Relaxed structures from a DFT study of these cases:
- a regular Si-Si bond with added F near the interface of SiO2 on relaxed Si0.25Ge0.75(001)
- a regular Si-Si bond near the interface of SiO2 on relaxed Si0.25Ge0.75(001)

They can include metastable forms and reference structures, such as a clean host or a free molecule. Learned potentials proposed many of the starting structures, and made any amorphous part.

A periodic cell (FGe70H4O72Si66, charge -1), relaxed in r2SCAN:
213
Lattice="11.2212 0 0 0 11.2212 0 0.0683 0.5976 30.4881" pbc="T T T"
O 10.592 5.512 0.03
O 11.184 0.345 0.403
O 3.556 11.194 0.418
Ge 6.674 1.116 0.503
F 5.519 5.712 0.52
Ge 1.628 7.405 0.477
Si 7.882 7.434 0.486
O 5.208 9.26 0.546
Si 4.414 4.543 0.667
Si 10.094 10.393 0.793
Si 0.996 1.528 0.865
Si 9.624 4.566 0.94
Si 6.01 8.316 1.657
Si 2.779 0.391 1.839
Ge 5.643 2.889 1.89
Ge 2.772 5.778 1.91
Ge 0.072 8.649 1.942
Ge 8.345 0.156 2.033
Ge 11.019 3.06 2.124
Ge 8.361 5.961 2.283
Ge 4.319 7.263 3.189
Ge 7.041 9.802 3.336
Ge 1.58 10.019 3.289
Ge 4.197 1.589 3.356
Ge 7.014 4.307 3.434
Ge 1.397 4.394 3.401
Ge 9.688 1.597 3.503
Ge 9.943 7.286 3.504
Ge 0.034 0.141 4.728
Ge 5.548 5.761 4.728
Si 2.923 8.601 4.694
Ge 5.614 11.303 4.708
Si 2.837 3.005 4.763
Si 8.503 8.634 4.838
Si 8.395 3.004 4.895
Ge 0.052 5.798 4.87
Ge 1.435 1.59 6.125
Ge 7.058 7.166 6.11
Si 4.224 9.957 6.132
Ge 7.008 1.538 6.161
Si 4.193 4.381 6.159
Si 9.827 4.379 6.196
Ge 1.515 7.249 6.153
Si 9.866 9.998 6.181
Ge 5.591 2.973 7.545
Ge 5.635 8.589 7.521
Ge 2.846 11.366 7.532
Ge 8.471 0.159 7.562
Ge 11.237 2.982 7.553
Ge 2.849 5.783 7.571
Ge 8.44 5.77 7.572
Ge 0.034 8.607 7.566
Ge 4.203 1.58 8.994
Ge 9.846 1.581 8.999
Ge 7.046 4.338 8.988
Ge 1.436 4.365 8.985
Ge 4.243 7.201 8.986
Ge 9.826 7.201 8.994
Ge 1.459 9.976 9.006
Ge 7.056 9.967 8.97
Si 2.84 2.996 10.385
Si 8.471 2.975 10.383
Ge 11.213 5.742 10.392
Ge 5.617 5.755 10.389
Si 2.864 8.586 10.393
Si 8.431 8.598 10.378
Ge 0.027 11.376 10.417
Ge 5.638 11.378 10.39
Si 9.806 9.96 11.737
Ge 1.466 1.614 11.794
Ge 7.083 1.597 11.784
Si 9.823 4.332 11.776
Si 4.209 4.365 11.764
Ge 1.451 7.155 11.753
Ge 7.037 7.189 11.768
Si 4.244 9.965 11.755
Ge 8.428 5.728 13.142
Ge 11.18 8.542 13.087
Ge 2.908 11.387 13.148
Ge 11.243 3.008 13.216
Ge 5.655 3.051 13.158
Ge 2.825 5.713 13.203
Ge 5.59 8.572 13.188
Ge 8.484 11.363 13.182
Ge 1.394 9.957 14.417
Ge 4.34 1.604 14.578
Ge 9.846 1.597 14.634
Ge 9.838 7.085 14.557
Ge 4.143 7.184 14.634
Ge 7.088 9.915 14.581
Ge 1.449 4.338 14.728
Ge 7.002 4.461 14.678
Si 8.509 8.52 15.937
Si 2.666 8.592 15.917
Si 2.885 2.866 16.049
Si 8.43 3.017 15.983
Ge 0.088 11.343 15.959
Ge 5.758 11.363 15.997
Ge 11.246 5.813 16.139
Ge 5.571 5.92 16.145
Ge 3.774 10.363 17.036
Si 2.046 0.855 17.137
Si 10.317 9.499 17.105
Si 7.22 1.544 17.334
Si 0.843 7.828 17.261
Si 4.274 4.291 17.379
Si 7.067 7.382 17.446
Ge 9.908 4.2 17.488
H 10.927 3.156 17.971
O 8.43 0.887 18.271
O 7.746 6.262 18.406
Si 5.561 2.666 18.54
O 3.316 5.078 18.507
O 6.51 8.535 18.496
H 3.978 10.005 18.506
O 9.893 9.915 18.649
O 1.876 0.804 18.802
O 1.039 7.706 18.915
O 4.385 1.605 18.998
Si 8.898 5.493 19.236
Si 9.023 11.074 19.366
Si 2.946 1.586 19.735
O 0.913 5.219 19.666
Si 2.405 4.628 19.77
O 9.961 6.607 19.777
O 2.299 3.045 19.868
O 6.241 3.193 19.915
Si 0.341 6.704 19.979
Si 6.676 9.159 19.985
O 7.725 10.384 20.055
O 10.005 0.617 20.429
O 8.181 4.827 20.54
O 5.232 9.698 20.521
Si 6.728 4.269 20.997
O 5.615 5.442 21.058
O 7.171 8.022 21.05
O 3.197 0.998 21.204
O 3.014 5.13 21.168
O 3.997 7.516 21.298
O 0.68 7.149 21.49
Si 4.251 5.979 21.724
Si 4.439 8.999 21.761
Si 10.572 11.458 21.91
O 10.054 9.939 22.107
O 3.135 9.826 22.211
O 0.957 11.443 22.194
O 6.843 3.492 22.393
Si 2.567 11.341 22.395
Si 6.952 8.012 22.662
O 9.9 1.243 22.973
O 5.551 8.808 22.954
Si 0.524 6.909 23.078
O 6.892 6.503 23.224
O 4.244 5.814 23.332
O 11.037 5.501 23.416
O 8.168 8.705 23.425
Si 9.696 9.169 23.474
O 10.778 8.021 23.715
O 3.113 0.632 23.83
O 1.957 6.998 23.802
Si 6.576 3.037 23.914
O 5.176 2.254 24.069
O 9.731 3.498 24.214
O 7.694 1.941 24.317
Si 9.308 1.963 24.291
Si 3.218 6.281 24.501
Si 10.113 4.985 24.642
Si 7.186 5.92 24.716
O 9.775 10.171 24.697
O 6.628 4.395 24.813
Si 4.101 1.369 24.893
O 8.793 5.893 24.869
O 2.78 4.971 25.322
O 3.933 7.354 25.466
O 9.85 1.295 25.664
O 3.196 2.404 25.731
O 6.508 6.925 25.801
Si 10.298 10.987 25.95
O 4.824 11.575 25.948
O 10.935 4.978 26.018
O 0.69 10.907 26.073
Si 3.225 3.864 26.407
Si 5.165 7.556 26.502
O 5.245 9.134 26.874
O 4.678 4.216 27.02
Si 4.556 10.571 27.219
O 9.653 10.314 27.267
O 2.948 10.436 27.317
Si 1.487 11.064 27.484
O 2.202 3.863 27.631
Si 10.685 5.01 27.614
O 1.417 1.391 27.89
O 9.158 5.436 27.936
O 4.895 6.707 27.855
O 10.975 3.526 28.234
O 0.511 6.115 28.193
Si 5.133 5.149 28.269
Si 1.232 2.885 28.455
O 6.691 4.848 28.528
Si 10.35 9.796 28.637
O 0.705 10.203 28.601
O 5.053 11.128 28.672
O 10.342 8.199 28.841
Si 8.044 5.502 29.126
Si 0.16 7.087 29.453
O 4.235 4.778 29.572
O 7.747 7.009 29.624
H 7.411 2.281 29.743
O 9.584 10.571 29.809
O 1.626 2.886 30.012
O 8.593 4.558 30.346
Si 5.074 11.294 30.321
H 2.752 8.989 30.473

A periodic cell (FGe70H4O72Si66, charge +1), relaxed in r2SCAN:
213
Lattice="11.2212 0 0 0 11.2212 0 0.0683 0.5976 30.4881" pbc="T T T"
O 10.497 5.573 0.052
O 0.02 0.375 0.38
Ge 6.698 1.097 0.442
Ge 1.609 7.412 0.413
O 5.297 9.23 0.445
O 3.593 11.129 0.437
F 8.454 8.184 0.479
Si 10.135 10.439 0.732
Si 4.204 4.342 0.762
Si 7.445 6.968 0.762
Si 1.071 1.53 0.855
Si 9.686 4.464 0.924
Si 5.801 8.347 1.741
Si 2.812 0.364 1.839
Ge 5.693 2.861 1.871
Ge 2.716 5.801 1.899
Ge 0.099 8.68 1.902
Ge 8.364 0.154 1.987
Ge 11.084 3.02 2.135
Ge 8.475 5.732 2.419
Ge 4.252 7.217 3.256
Ge 7.041 9.811 3.306
Ge 1.573 10.03 3.293
Ge 4.197 1.579 3.365
Ge 1.393 4.377 3.445
Ge 9.686 1.582 3.493
Ge 6.968 4.263 3.533
Ge 9.962 7.311 3.476
Ge 0.026 0.139 4.735
Si 2.884 8.614 4.722
Ge 5.628 11.299 4.712
Si 2.846 2.995 4.781
Ge 5.536 5.762 4.789
Si 8.487 8.62 4.815
Si 8.397 2.954 4.928
Ge 0.044 5.814 4.873
Ge 1.429 1.581 6.135
Ge 7.067 7.177 6.133
Si 4.226 9.957 6.135
Ge 7.009 1.506 6.197
Si 4.179 4.363 6.193
Si 9.819 4.378 6.196
Ge 1.505 7.237 6.178
Si 9.857 9.986 6.171
Ge 5.63 8.594 7.535
Ge 2.843 11.36 7.539
Ge 5.595 2.961 7.565
Ge 11.233 2.983 7.556
Ge 2.841 5.774 7.596
Ge 8.44 5.761 7.583
Ge 0.026 8.606 7.573
Ge 8.475 11.357 7.582
Ge 4.199 1.57 9.005
Ge 9.846 1.576 9.002
Ge 7.045 4.335 9
Ge 1.425 4.36 9
Ge 4.241 7.199 8.996
Ge 9.826 7.196 9.002
Ge 1.452 9.975 9.012
Ge 7.052 9.96 8.989
Si 2.834 2.989 10.39
Si 8.471 2.97 10.386
Ge 11.209 5.74 10.404
Ge 5.617 5.755 10.396
Si 2.858 8.585 10.397
Si 8.43 8.591 10.387
Ge 0.028 11.379 10.425
Ge 5.635 11.376 10.402
Si 9.805 9.96 11.739
Ge 1.464 1.612 11.805
Ge 7.082 1.599 11.79
Si 9.82 4.327 11.781
Si 4.205 4.363 11.764
Ge 1.45 7.155 11.759
Ge 7.036 7.187 11.776
Si 4.238 9.962 11.759
Ge 8.427 5.725 13.144
Ge 11.178 8.542 13.089
Ge 11.241 3.008 13.221
Ge 5.652 3.053 13.158
Ge 2.823 5.711 13.205
Ge 5.587 8.573 13.191
Ge 2.907 11.386 13.154
Ge 8.484 11.365 13.183
Ge 1.39 9.957 14.419
Ge 4.338 1.605 14.578
Ge 9.842 1.598 14.636
Ge 9.836 7.083 14.556
Ge 4.142 7.183 14.635
Ge 7.084 9.921 14.579
Ge 1.446 4.34 14.732
Ge 6.999 4.466 14.676
Si 8.506 8.524 15.926
Si 2.664 8.591 15.915
Si 2.884 2.87 16.045
Si 8.428 3.026 15.978
Ge 0.083 11.343 15.957
Ge 5.756 11.368 15.995
Ge 11.243 5.815 16.14
Ge 5.571 5.92 16.143
Ge 3.773 10.365 17.029
Si 2.043 0.857 17.128
Si 10.312 9.498 17.102
Si 7.22 1.554 17.328
Si 0.842 7.83 17.263
Si 4.274 4.293 17.378
Si 7.063 7.394 17.438
Ge 9.905 4.204 17.488
H 10.923 3.154 17.957
O 8.441 0.891 18.237
O 7.752 6.28 18.392
Si 5.557 2.664 18.543
O 3.322 5.09 18.498
O 6.496 8.552 18.472
H 3.978 10.002 18.495
O 9.877 9.909 18.639
O 1.872 0.804 18.788
O 1.037 7.707 18.912
O 4.383 1.595 18.977
Si 8.895 5.505 19.231
Si 9.015 11.081 19.348
O 0.913 5.216 19.642
Si 2.946 1.586 19.721
O 2.308 3.048 19.84
Si 2.407 4.63 19.758
O 9.963 6.607 19.778
O 6.22 3.198 19.921
Si 0.344 6.697 19.976
Si 6.659 9.181 19.962
O 7.701 10.412 20.027
O 9.998 0.622 20.407
O 8.168 4.834 20.524
O 5.214 9.706 20.506
Si 6.712 4.29 20.985
O 5.604 5.469 21.033
O 7.169 8.044 21.02
O 3.194 1.003 21.191
O 3.007 5.129 21.162
O 3.967 7.529 21.285
O 0.697 7.118 21.49
Si 4.239 5.995 21.705
Si 4.423 9.009 21.749
Si 10.562 11.458 21.887
O 10.07 9.927 22.069
O 3.129 9.842 22.218
O 0.944 11.467 22.186
O 6.825 3.534 22.393
Si 2.554 11.356 22.382
Si 6.952 8.029 22.629
O 9.853 1.221 22.95
O 5.541 8.8 22.935
Si 0.538 6.899 23.078
O 6.922 6.511 23.177
O 4.245 5.833 23.318
O 8.158 8.737 23.401
Si 9.698 9.162 23.433
O 11.1 5.477 23.459
O 10.748 7.987 23.684
O 3.092 0.666 23.819
O 1.964 7.032 23.818
Si 6.553 3.076 23.908
O 5.14 2.319 24.076
O 9.728 3.488 24.181
O 7.661 1.97 24.311
Si 9.275 1.962 24.258
Si 3.226 6.294 24.489
Si 10.12 4.963 24.633
Si 7.21 5.943 24.669
O 9.82 10.158 24.66
O 6.618 4.434 24.817
O 8.813 5.892 24.849
Si 4.08 1.4 24.873
O 2.783 4.982 25.316
O 3.951 7.338 25.486
O 9.813 1.294 25.637
O 6.558 6.984 25.741
O 3.175 2.402 25.762
Si 10.298 10.999 25.907
O 4.823 11.597 25.913
O 10.877 4.915 26.056
O 0.691 10.961 26.063
Si 3.185 3.873 26.405
Si 5.219 7.584 26.454
O 5.255 9.157 26.851
O 4.616 4.216 27.088
O 9.65 10.308 27.221
Si 4.558 10.593 27.17
O 2.953 10.467 27.311
Si 1.483 11.075 27.471
O 2.147 3.884 27.624
Si 10.646 4.99 27.639
O 5.048 6.727 27.831
O 1.391 1.386 27.955
O 9.127 5.452 28.014
Si 5.182 5.173 28.245
O 0.456 6.119 28.207
O 10.949 3.534 28.322
Si 1.218 2.892 28.473
O 6.689 4.675 28.527
Si 10.339 9.813 28.592
O 0.709 10.159 28.561
O 5.064 11.149 28.634
O 10.269 8.223 28.867
Si 8.007 5.336 29.176
Si 0.087 7.103 29.44
O 4.337 5.029 29.649
H 7.422 2.264 29.681
O 7.47 6.747 29.824
O 9.617 10.658 29.75
O 1.694 2.928 30.022
Si 5.093 11.288 30.265
O 8.638 4.42 30.372
H 2.778 8.941 30.405

A periodic cell (FGe70H4O72Si66, charge -1), relaxed in r2SCAN:
213
Lattice="11.2212 0 0 0 11.2212 0 0.0683 0.5976 30.4881" pbc="T T T"
O 10.541 5.559 0.104
O 11.202 0.355 0.404
O 5.384 9.309 0.383
O 3.596 11.143 0.442
Ge 6.688 1.187 0.528
Ge 1.67 7.415 0.506
Si 4.742 4.776 0.713
Si 6.602 6.293 0.682
F 7.842 8.755 0.812
Si 10.093 10.431 0.803
Si 1.022 1.529 0.859
Si 9.627 4.478 0.907
Si 6.323 8.47 1.431
Si 2.792 0.371 1.836
Ge 2.944 5.865 1.928
Ge 0.069 8.658 1.936
Ge 5.655 2.93 1.953
Ge 8.366 0.221 2.066
Ge 11.078 3.071 2.143
Ge 8.258 5.728 2.307
Ge 4.445 7.355 3.218
Ge 1.473 4.45 3.347
Ge 7.018 9.867 3.349
Ge 1.583 10.005 3.307
Ge 4.176 1.599 3.361
Ge 9.823 7.274 3.391
Ge 9.729 1.628 3.53
Ge 6.99 4.194 3.62
Ge 0.044 0.135 4.742
Ge 5.579 0.096 4.73
Si 2.944 8.585 4.712
Si 2.825 3.021 4.768
Ge 0.013 5.811 4.773
Ge 5.528 5.759 4.787
Si 8.46 8.629 4.816
Si 8.436 2.949 5.003
Ge 1.435 1.598 6.135
Ge 1.473 7.24 6.116
Ge 7.053 7.165 6.133
Ge 6.999 1.496 6.211
Si 4.184 4.363 6.189
Si 9.856 4.398 6.208
Si 4.206 9.964 6.158
Si 9.857 9.977 6.168
Ge 5.628 8.594 7.535
Ge 2.841 0.159 7.551
Ge 0.026 2.99 7.568
Ge 5.59 2.963 7.572
Ge 2.812 5.777 7.558
Ge 8.454 5.78 7.582
Ge 0.029 8.6 7.563
Ge 8.466 11.341 7.584
Ge 4.203 1.577 9.02
Ge 9.839 1.58 8.994
Ge 7.051 4.343 8.992
Ge 1.437 4.364 9.007
Ge 4.218 7.2 8.974
Ge 9.83 7.205 9.011
Ge 1.448 9.979 9.007
Ge 7.048 9.95 8.999
Si 2.843 3 10.404
Si 8.469 2.975 10.387
Ge 11.213 5.744 10.407
Ge 5.605 5.759 10.379
Si 2.856 8.59 10.395
Si 8.431 8.593 10.4
Ge 5.637 11.375 10.41
Ge 11.242 11.381 10.42
Si 9.804 9.968 11.746
Ge 1.462 1.615 11.802
Ge 7.082 1.603 11.792
Si 9.82 4.332 11.784
Si 4.212 4.373 11.772
Ge 1.45 7.16 11.76
Ge 7.026 7.186 11.773
Si 4.238 9.963 11.764
Ge 8.421 5.729 13.146
Ge 11.181 8.549 13.091
Ge 11.243 3.012 13.223
Ge 5.656 3.059 13.164
Ge 2.827 5.722 13.21
Ge 5.587 8.575 13.197
Ge 2.906 11.391 13.156
Ge 8.483 11.372 13.19
Ge 1.391 9.961 14.424
Ge 4.34 1.613 14.584
Ge 9.844 1.605 14.64
Ge 9.834 7.094 14.555
Ge 4.142 7.19 14.644
Ge 7.085 9.925 14.584
Ge 1.449 4.346 14.732
Ge 6.999 4.467 14.686
Si 8.512 8.534 15.936
Si 2.665 8.599 15.924
Si 8.43 3.028 15.988
Ge 0.085 11.352 15.962
Ge 5.759 11.372 16.004
Si 2.885 2.88 16.055
Ge 11.244 5.825 16.138
Ge 5.572 5.928 16.152
Ge 3.771 10.374 17.038
Si 2.043 0.866 17.132
Si 10.316 9.513 17.115
Si 7.223 1.556 17.339
Si 0.84 7.838 17.264
Si 4.276 4.303 17.389
Si 7.068 7.4 17.439
Ge 9.906 4.216 17.49
H 10.924 3.174 17.979
O 8.435 0.906 18.279
O 7.754 6.296 18.412
Si 5.562 2.674 18.544
O 3.323 5.085 18.526
O 6.5 8.563 18.473
H 3.969 10.019 18.509
O 9.895 9.933 18.659
O 1.868 0.815 18.797
O 1.039 7.711 18.916
O 4.38 1.612 18.98
Si 8.898 5.512 19.236
Si 9.022 11.091 19.375
Si 2.946 1.59 19.726
O 0.915 5.224 19.672
Si 2.406 4.63 19.782
O 9.965 6.613 19.795
O 2.301 3.048 19.876
O 6.231 3.186 19.931
Si 0.347 6.71 19.985
Si 6.668 9.176 19.965
O 7.717 10.4 20.052
O 9.991 0.633 20.45
O 8.172 4.835 20.529
O 5.226 9.706 20.514
Si 6.722 4.279 20.994
O 5.603 5.447 21.043
O 7.168 8.024 21.011
O 3.212 0.988 21.186
O 3.005 5.128 21.188
O 3.983 7.52 21.278
O 0.702 7.159 21.491
Si 4.246 5.988 21.72
Si 4.436 8.998 21.75
Si 10.576 11.474 21.925
O 10.075 9.951 22.12
O 3.138 9.829 22.215
O 0.965 11.464 22.184
O 6.852 3.52 22.399
Si 2.573 11.347 22.382
Si 6.961 8.003 22.622
O 5.555 8.784 22.933
O 9.912 1.249 23.005
Si 0.543 6.913 23.077
O 6.935 6.486 23.165
O 4.26 5.845 23.33
O 11.066 5.495 23.404
O 8.173 8.702 23.384
Si 9.699 9.163 23.47
O 10.781 8.013 23.712
O 3.119 0.656 23.808
O 1.97 7.013 23.814
Si 6.581 3.071 23.921
O 5.184 2.284 24.072
O 7.714 1.996 24.332
Si 9.328 1.968 24.33
O 9.823 3.482 24.308
Si 3.235 6.295 24.507
Si 10.16 5.001 24.652
Si 7.215 5.943 24.675
O 9.744 10.138 24.715
O 6.622 4.435 24.814
O 8.818 5.883 24.845
Si 4.103 1.387 24.875
O 2.796 4.976 25.315
O 3.954 7.352 25.49
O 9.822 1.256 25.697
O 3.186 2.405 25.724
O 6.557 7.009 25.712
O 4.826 11.576 25.909
O 10.995 5.094 26.022
Si 10.277 10.948 25.967
O 0.672 10.875 26.072
Si 3.217 3.863 26.404
Si 5.223 7.581 26.475
O 5.248 9.154 26.886
O 4.663 4.192 27.032
Si 4.556 10.603 27.2
O 9.644 10.268 27.286
O 2.948 10.463 27.309
Si 1.472 11.057 27.478
O 2.195 3.864 27.628
Si 10.733 5.067 27.614
O 5.07 6.681 27.81
O 1.369 1.391 27.87
O 9.208 5.526 27.923
O 10.97 3.561 28.201
Si 5.253 5.114 28.221
O 6.8 4.648 28.333
O 0.542 6.137 28.271
Si 1.213 2.885 28.439
O 0.703 10.186 28.598
O 5.053 11.231 28.622
Si 10.344 9.789 28.669
O 10.314 8.202 28.935
Si 8.069 5.339 29.059
Si 0.155 7.103 29.53
O 4.495 4.902 29.632
O 7.504 6.72 29.71
H 7.431 2.341 29.769
O 9.592 10.597 29.823
O 1.618 2.886 29.992
O 8.706 4.41 30.243
Si 5.12 11.369 30.273
H 2.719 9.045 30.438

A periodic cell (FGe70H4O72Si66, net moment 1 μB), relaxed in r2SCAN:
213
Lattice="11.2212 0 0 0 11.2212 0 0.0683 0.5976 30.4881" pbc="T T T"
O 10.564 5.558 0.108
O 5.551 9.316 0.283
O 11.21 0.354 0.416
Ge 6.694 1.206 0.51
Ge 1.665 7.434 0.484
O 3.651 11.046 0.485
Si 4.741 4.766 0.717
Si 6.615 6.259 0.726
Si 1.051 1.514 0.847
F 7.993 8.663 0.82
Si 10.096 10.431 0.791
Si 9.649 4.468 0.894
Si 6.454 8.502 1.362
Si 2.814 0.344 1.831
Ge 2.905 5.835 1.88
Ge 0.072 8.659 1.932
Ge 8.355 0.209 2.049
Ge 5.655 2.922 1.954
Ge 11.088 3.046 2.133
Ge 8.297 5.707 2.321
Ge 1.571 10.014 3.305
Ge 4.175 1.59 3.357
Ge 1.459 4.431 3.366
Ge 4.274 7.204 3.395
Ge 9.84 7.27 3.395
Ge 7.008 9.844 3.357
Ge 9.724 1.611 3.528
Ge 7.008 4.175 3.612
Ge 0.038 0.132 4.749
Ge 5.572 11.311 4.731
Si 2.827 3.006 4.77
Ge 5.578 5.717 4.846
Ge 0.012 5.804 4.787
Si 2.891 8.627 4.771
Si 8.467 8.614 4.816
Si 8.441 2.933 5.008
Ge 1.429 1.593 6.144
Ge 7.005 1.481 6.215
Si 4.169 4.338 6.211
Si 9.854 4.387 6.217
Ge 1.456 7.219 6.153
Ge 7.067 7.174 6.161
Si 4.214 9.97 6.183
Si 9.851 9.973 6.171
Ge 2.837 0.161 7.567
Ge 5.594 2.946 7.582
Ge 0.025 2.985 7.579
Ge 2.817 5.769 7.58
Ge 8.458 5.77 7.597
Ge 5.628 8.591 7.556
Ge 11.237 8.6 7.581
Ge 8.467 11.333 7.596
Ge 4.2 1.572 9.035
Ge 9.839 1.573 9.004
Ge 7.049 4.336 9
Ge 1.433 4.356 9.021
Ge 4.22 7.195 8.991
Ge 9.827 7.196 9.027
Ge 7.049 9.949 9.015
Ge 1.444 9.975 9.017
Si 2.842 2.995 10.415
Si 8.468 2.97 10.393
Ge 11.214 5.74 10.419
Ge 5.607 5.752 10.391
Si 2.853 8.586 10.403
Si 8.428 8.587 10.412
Ge 5.638 11.373 10.422
Ge 11.24 11.378 10.431
Ge 1.46 1.611 11.812
Ge 7.081 1.602 11.801
Si 9.818 4.327 11.791
Si 4.21 4.368 11.782
Ge 1.449 7.157 11.771
Ge 7.025 7.18 11.784
Si 4.233 9.961 11.771
Si 9.802 9.963 11.755
Ge 11.178 8.545 13.099
Ge 11.24 3.01 13.23
Ge 5.655 3.057 13.172
Ge 2.825 5.718 13.217
Ge 8.421 5.724 13.154
Ge 5.585 8.572 13.202
Ge 2.904 11.388 13.164
Ge 8.482 11.37 13.196
Ge 1.388 9.96 14.429
Ge 4.338 1.61 14.588
Ge 9.841 1.604 14.647
Ge 9.833 7.089 14.562
Ge 4.138 7.187 14.648
Ge 7.082 9.924 14.588
Ge 1.446 4.345 14.739
Ge 6.997 4.466 14.692
Si 8.508 8.531 15.937
Si 2.663 8.598 15.926
Si 8.429 3.028 15.993
Ge 0.082 11.349 15.965
Ge 5.755 11.371 16.006
Si 2.884 2.877 16.056
Ge 11.241 5.821 16.145
Ge 5.569 5.926 16.154
Ge 3.77 10.372 17.039
Si 2.041 0.864 17.133
Si 10.311 9.511 17.117
Si 7.218 1.556 17.34
Si 0.839 7.838 17.267
Si 4.272 4.302 17.391
Si 7.063 7.4 17.44
Ge 9.904 4.213 17.498
H 10.923 3.168 17.978
O 8.433 0.901 18.267
O 7.751 6.292 18.404
Si 5.558 2.674 18.549
O 3.316 5.089 18.517
O 6.492 8.562 18.469
H 3.97 10.017 18.509
O 9.887 9.93 18.657
O 1.866 0.81 18.793
O 1.039 7.715 18.916
O 4.376 1.612 18.98
Si 8.895 5.517 19.239
Si 9.013 11.09 19.372
Si 2.939 1.592 19.724
O 0.908 5.228 19.663
Si 2.398 4.632 19.775
O 9.962 6.621 19.787
O 2.291 3.049 19.857
O 6.233 3.192 19.928
Si 0.344 6.713 19.983
Si 6.657 9.178 19.963
O 7.705 10.403 20.044
O 9.982 0.635 20.443
O 8.168 4.845 20.531
O 5.213 9.706 20.507
Si 6.718 4.288 20.994
O 5.596 5.453 21.039
O 7.159 8.027 21.008
O 3.199 0.996 21.186
O 3.001 5.124 21.181
O 3.967 7.522 21.27
O 0.698 7.157 21.49
Si 4.236 5.992 21.713
Si 4.421 9 21.743
Si 10.562 11.474 21.919
O 10.063 9.949 22.11
O 3.127 9.834 22.21
O 0.95 11.467 22.18
O 6.848 3.528 22.398
Si 2.558 11.351 22.377
Si 6.948 8.006 22.619
O 5.539 8.782 22.927
O 9.891 1.244 23
Si 0.532 6.913 23.076
O 6.926 6.49 23.164
O 4.25 5.852 23.324
O 11.061 5.493 23.405
O 8.157 8.709 23.383
Si 9.685 9.162 23.459
O 10.763 8.009 23.704
O 3.1 0.663 23.805
O 1.957 7.018 23.819
Si 6.569 3.077 23.917
O 5.166 2.298 24.061
O 7.696 1.998 24.334
Si 9.309 1.967 24.322
O 9.807 3.481 24.299
Si 3.227 6.3 24.501
Si 10.148 4.997 24.645
Si 7.206 5.946 24.671
O 9.74 10.137 24.705
O 6.609 4.439 24.815
O 8.809 5.882 24.848
Si 4.091 1.394 24.861
O 2.794 4.979 25.312
O 3.945 7.355 25.489
O 9.808 1.257 25.692
O 3.182 2.404 25.731
O 6.551 7.01 25.714
O 4.822 11.578 25.886
O 10.978 5.079 26.022
Si 10.268 10.951 25.953
O 0.664 10.881 26.065
Si 3.211 3.866 26.398
Si 5.216 7.588 26.466
O 5.24 9.16 26.884
O 4.652 4.195 27.042
Si 4.55 10.612 27.175
O 9.639 10.266 27.275
O 2.943 10.48 27.308
Si 1.464 11.064 27.467
O 2.184 3.871 27.622
Si 10.725 5.076 27.611
O 5.064 6.694 27.811
O 1.344 1.395 27.872
O 9.206 5.551 27.938
O 10.965 3.581 28.229
Si 5.246 5.128 28.215
O 6.793 4.661 28.343
O 0.535 6.157 28.257
Si 1.206 2.892 28.433
O 0.702 10.183 28.591
O 5.051 11.256 28.596
Si 10.34 9.799 28.656
O 10.3 8.216 28.959
Si 8.062 5.351 29.061
Si 0.148 7.11 29.517
O 4.496 4.922 29.638
O 7.486 6.721 29.742
H 7.466 2.367 29.774
O 9.594 10.623 29.808
O 1.635 2.88 29.986
O 8.705 4.421 30.244
Si 5.159 11.374 30.235
H 2.744 9.045 30.441
